Computed values

We ran r²SCAN on ScAu2FeO4 (C2/m) (-1% biaxial strain in the (001) plane) and found that its maximum distance from Fe to its first-shell neighbors is 2.053 Å and its (001) out-of-plane strain is 0.590 %.
When Fe<sub>4</sub>CoPdNi<sub>2</sub> (Amm2) (ε<sub>biax</sub> = +3% in the (001) plane) is calculated with GGA-PBEsol, the maximum distance from Fe to its first-shell neighbors is 2.704 Å and the (001) out-of-plane strain is -2.361 %.
When Fe2Co3Ni3 (Fmmm) (-1.5% uniaxial strain along [010]) is calculated with GGA-PBEsol, the maximum distance from Fe to its first-shell neighbors is 2.479 Å and the average strain perpendicular to the loading direction is 0.596 %.
We ran GGA-PBEsol on Mn<sub>2</sub>Fe<sub>2</sub>Co (Cm) (ε<sub>biax</sub> = +3.6% in the (001) plane) (remark: doubtful) and found that its maximum distance from Fe to its first-shell neighbors is 2.518 Å and its (001) out-of-plane strain is -2.144 %.
When Fe<sub>3</sub>NiB<sub>2</sub> (Cmcm) (ε<sub>biax</sub> = -2% in the (001) plane) is calculated with r²SCAN, the maximum distance from Fe to its first-shell neighbors is 2.719 Å and the (001) out-of-plane strain is 1.774 %.
We ran GGA-PBEsol on Fe<sub>2</sub>PtPdNi<sub>4</sub> (Amm2) (-1% [001] uniaxial strain) and found that its maximum distance from Fe to its first-shell neighbors is 2.663 Å and its average strain perpendicular to the loading direction is 0.380 %.
When iron metagermanate (C2/c) (ε<sub>biax</sub> = +1.5% in the (001) plane) is calculated with GGA-PBE, the maximum distance from Fe to its first-shell neighbors is 2.264 Å and the (001) out-of-plane strain is -0.651 %.
We ran GGA-PBE on Ti<sub>4</sub>Fe<sub>2</sub>O (C2/m) (ε<sub>biax</sub> = +0.5% in the (001) plane) (remark: doubtful) and found that its maximum distance from Fe to its first-shell neighbors is 1.926 Å and its (001) out-of-plane strain is -0.456 %.
We ran GGA-PBEsol on CoFe (Cmmm) and found that its maximum distance from Fe to its first-shell neighbors is 2.437 Å.
When Y<sub>3</sub>Sc<sub>3</sub>FeSb<sub>2</sub> (Amm2) (+2% [010] uniaxial strain) is calculated with r²SCAN, the maximum distance from Fe to its first-shell neighbors is 2.895 Å and the average strain perpendicular to the loading direction is -0.510 %.
We ran GGA-PBE on FePtNi<sub>2</sub> (Pmm2) (ε<sub>biax</sub> = -4.5% in the (001) plane) and found that its maximum distance from Fe to its first-shell neighbors is 2.737 Å and its (001) out-of-plane strain is 5.124 %.
We ran GGA-PBEsol on FeTaO2Se2 (P2/m) (-1.5% uniaxial strain along [001]) and found that its maximum distance from Fe to its first-shell neighbors is 2.127 Å and its average strain perpendicular to the loading direction is 0.534 %.
We ran GGA-PBEsol on Fe7Co (Immm) and found that its maximum distance from Fe to its first-shell neighbors is 2.435 Å.
We ran GGA-PBEsol on Fe<sub>2</sub>PtPd (Cmmm) (P = 4 GPa) and found that its maximum distance from Fe to its first-shell neighbors is 2.665 Å and its volume change is -1.795 %.
We ran GGA-PBE on Fe4Ni (C2/m) (-1.5% biaxial strain in the (100) plane) and found that its maximum distance from Fe to its first-shell neighbors is 2.666 Å and its (100) out-of-plane strain is 1.286 %.
When Fe<sub>3</sub>Ni<sub>4</sub> (C2/m) (ε<sub>biax</sub> = -3% in the (100) plane) is calculated with GGA-PBE, the maximum distance from Fe to its first-shell neighbors is 2.607 Å and the (100) out-of-plane strain is 3.017 %.
When MnFeCo2Ni4 (Pmm2) (+2.4% uniaxial strain along [001]) is calculated with GGA-PBEsol, the maximum distance from Fe to its first-shell neighbors is 2.484 Å and the average strain perpendicular to the loading direction is -0.815 %.
We ran GGA-PBEsol on FePtNi<sub>6</sub> (Pmm2) (ε<sub>biax</sub> = +1% in the (001) plane) and found that its maximum distance from Fe to its first-shell neighbors is 2.542 Å and its (001) out-of-plane strain is -0.907 %.
We ran GGA-PBEsol on RuFeS<sub>4</sub> (P2/m) (ε<sub>biax</sub> = +1.5% in the (010) plane) and found that its maximum distance from Fe to its first-shell neighbors is 2.251 Å and its (010) out-of-plane strain is -0.943 %.
When LuFe<sub>2</sub>O<sub>4</sub> (C2/m) (ε<sub>biax</sub> = +2% in the (001) plane) is calculated with GGA-PBE, the maximum distance from Fe to its first-shell neighbors is 2.139 Å and the (001) out-of-plane strain is -2.486 %.
When Fe<sub>3</sub>Ni<sub>3</sub>Si<sub>2</sub> (Pmmm) (ε<sub>biax</sub> = +1% in the (100) plane) is calculated with GGA-PBE, the maximum distance from Fe to its first-shell neighbors is 2.588 Å and the (100) out-of-plane strain is -1.510 %.
We ran GGA-PBE on BaFe<sub>2</sub>S<sub>3</sub> (Cmcm) (+1.5% [100] uniaxial strain) (remark: doubtful) and found that its maximum distance from Fe to its first-shell neighbors is 2.175 Å and its average strain perpendicular to the loading direction is -0.404 %.
When La<sub>4</sub>FeCuO<sub>8</sub> (Cmmm) is calculated with GGA-PBEsol, the maximum distance from Fe to its first-shell neighbors is 1.883 Å.
When Fe<sub>2</sub>PtNi (Cmmm) (ε<sub>biax</sub> = -1% in the (010) plane) is calculated with GGA-PBEsol, the maximum distance from Fe to its first-shell neighbors is 2.591 Å and the (010) out-of-plane strain is 0.949 %.